When CuNi7 (space group Fm-3m) is calculated with PBEsol, the magnetic moment is 0.48 μB/atom.